{"formula": "Al(CH3)Cl2 adsorbed on Mo(111)", "xc": "RPBE//rev-vdW-DF2", "remark": "the same calculation in rev-vdW-DF2 missed its lab check on binding energies", "free energy of adsorption with harmonic vibrational contributions at 200 °C and 10 Pa [eV]": -1.06, "free energy of adsorption with harmonic vibrational contributions at 300 °C and 10 Pa [eV]": -0.78, "free energy of adsorption with harmonic vibrational contributions at 400 °C and 10 Pa [eV]": -0.50}